The reaction BCl3(g) → BCl2* + Cl* (dissociative adsorption) at the two atoms of one dimer (bare Si and bare Si) on 2×1-reconstructed Si(001) with all other surface sites terminated by Cl (lateral cell size 2.36 nm²) was studied in RPBE//r2SCAN+rVV10 (remark: not checked against measurements), where its reactant adsorption energy (negative if bound) equals 0.20 eV and its final-state energy referenced to the separated reactants equals -1.06 eV.